compound & case & theory & remark & quadrupole coupling C_Q of ⁷¹Ga [MHz] \\
\hline
a-InGaZnO$_4$ & Ga atom (bonded to 5 O; to 4 O without the defect; 3.04 Å from the defect) at interstitial H (charge -1; as H on metal; nearest metals Ga at 1.7 Å, Zn at 1.7 Å, Ga at 3.0 Å, In at 3.3 Å and Ga at 3.4 Å) & HSE06 on r²SCAN geometries & such values missed their lab check; a learned potential made the glass; the structure isn't a minimum in HSE06; usually not the lowest form at this charge & 20.3 \\